PBEsol run on interstitial F at the coincidence interface of B20 CoSi(001) with N-terminated TiN(111), one solute per 1.15 nm² of interface, lattice-matched at 6:15 surface cells with a 0° twist, mismatch strain of 1.5% and -2.4% taken up by TiN (remark: not checked against measurements; an idealized interface, with no sites tried inside the TiN; the interface was relaxed in a higher electronic state) finished: segregation energy from an interstitial site in bulk CoSi (negative if bound) (most stable site) = -3.54 eV